Computed values

| Compound | Symmetry | Case | Theory | Remark | Result |
|---|---|---|---|---|---|
| Pd2PtTe3Se3 | R3 | - | MACE-MPA-0 (machine-learned potential) | - | transverse speed of sound in a polycrystal 1.587 km/s; elastic Debye temperature 185.3 K |
| LaInS2 | R-3m | - | PET-OMAD-S (machine-learned potential) | without LO-TO splitting | highest zone-center phonon frequency 243 cm⁻¹ |
| Zr4InAl | P-6m2 | - | GGA-PBEsol | without LO-TO splitting | highest zone-center phonon frequency 278 cm⁻¹ |
| Mg2Zn3Se5 | I4/mmm | - | r²SCAN | - | formation energy -0.9 eV per atom |
| SrPt2Zn3 | P6/mmm | - | GGA-PBEsol | - | elastic constant C33 230.2 GPa; elastic constant C44 47.03 GPa; Drude plasma energy (mean over directions) 6.323 eV; Drude plasma energy (in the basal plane) 5.088 eV; Drude plasma energy (along c) 8.256 eV; resistivity times mean free path, ρλ (mean over directions) 10.84 10⁻¹⁶ Ω m² |
| Na2Cd2F4BrCl | I4mm | - | WC | - | volume 20 Å³ per atom |
| LiTaOsPb | F-43m | - | mBEEF | - | mean electron effective mass 0.45 electron masses |
| beta′-TiCu4 | - | - | HSE | without LO-TO splitting | highest zone-center phonon frequency 266 cm⁻¹ |
| B6P2AsSb3 | P3m1 | - | HSE | - | mean electron effective mass 0.37 electron masses |
| Ru7Rh2 | P-31m | - | optB88-vdW | - | calculated band gap 0.0 eV |
| Rh5PtAu2Zn4 | I4/mmm | - | PET-OMAD-S (machine-learned potential) | - | volume 14 Å³ per atom |
| LiGaS2 | I-42d | - | r²SCAN+D4 | - | mean electronic relative permittivity 4.589; long-wavelength refractive index (mean over directions) 2.142; birefringence (extraordinary less ordinary index) 0.061 |
| WPtCu | P4/nmm | - | GGA-PBEsol | - | density of states within about 0.2 eV of the Fermi level 0.445 states/eV per atom |
| Au2B | P63/mmc | on the lattice of Pt2B | GGA-PBEsol | - | resistivity times mean free path, ρλ (along c) 7.683 10⁻¹⁶ Ω m² |
| HgSbOSe | C2 | - | r²SCAN | - | mean electron effective mass 0.61 electron masses |
| Ba2Cu3AgO4 | C2/m | +2% uniaxial strain along [010] | LDA | - | calculated band gap 1.4 eV |
| Cs3Au2Cl | Immm | - | LDA | - | volume 40 Å³ per atom |
| VGeP | P4/nmm | on the lattice of TaGeP | vdW-DF-cx | - | calculated band gap 0.0 eV |
| NaAuS2 | P4/mbm | - | HSE | - | calculated band gap 1.6 eV |
| InOF | P21/c | - | HSE | doubtful | calculated smallest direct gap 2.782 eV |
| W2Nb2Ge3Si5 | P4mm | - | HSEsol | - | volume 14 Å³ per atom |
| GaSc2BP4 | Pm | - | rev-vdW-DF2 | - | density of states within about 0.2 eV of the Fermi level 0.211 states/eV per atom |
| TiPtRhZn | I-4m2 | - | MACE-MPA-0 (machine-learned potential) | - | volume 15 Å³ per atom |
| HgZn7Se8 | P3m1 | - | PET-MAD-S 1.6 (machine-learned potential) | - | shear modulus (Hill average) 26.54 GPa; Young's modulus (Hill average) 69.10 GPa; elastic constant C11 93.99 GPa; elastic constant C12 42.34 GPa; elastic constant C13 34.92 GPa; elastic constant C33 111.7 GPa |
| Sn3TaC | Pm-3m | - | GGA-PBEsol | - | volume 19 Å³ per atom |
| Ag2MgSiTe4 | I-42m | - | HSE | - | calculated smallest direct gap 1.428 eV |
| In4Al2As3Sb3 | P3m1 | on the lattice of In4Al2P3Sb3 | HISS | - | calculated band gap 0.7 eV |
| Cs3Li3Bi2 | R-3m | - | LDA | - | bulk modulus 14 GPa |
| PbSnSSe | P2/m | +0.8% biaxial strain in the (010) plane | HSE | - | energy relative to the unstrained cell 1.567 meV/atom; mean in-plane stress, positive in tension 1.050 GPa |
| Y2ZnGeO6 | R3 | - | HISS+SOC | - | lowest optical phonon at the zone centre (negative if imaginary) 156.2 cm⁻¹ |
| PbSi4C4Sn | P3m1 | on the lattice of GeSi4C4Sn | r²SCAN | - | density of states within about 0.2 eV of the Fermi level 0.313 states/eV per atom |
| HfTi2N2 | Immm | at 7.5 GPa | HSE | - | volume 12 Å³ per atom |